Task: estimate the r2SCAN result for a (010)-oriented surface of monoclinic ZrTiN2 (zirconium titanium nitride) (space group C2/m, no. 12) (slab thickness = 4.7 Å).
Answer: nearest-neighbor distance averaged over all atoms 2.092 Å, z_max − z_min of the slab's atomic positions 3.049 Å and shortest interatomic distance 2.023 Å

Task: estimate the PBEsol result for a (100) film of Rh-Pt-Zn compound RhPt2Zn (film thickness ca. 8 Å, Miller indices {110} in the underlying tetragonal lattice, Ir substitution at the outermost Pt positions).
Answer: nearest-neighbor distance averaged over all atoms 2.628 Å, vertical distance between the top and bottom atoms 5.913 Å and distance from a substituent to the closest unsubstituted atom of the slab 2.616 Å